First-principles data

compound, symmetry, theory, hole eff. mass (directional harmonic avg.) [m_e]
ScLaO3, "P3m1, No. 156", rSCAN, 1.910
WCdMgGeO6, "R3, No. 146", r2SCAN, 1.875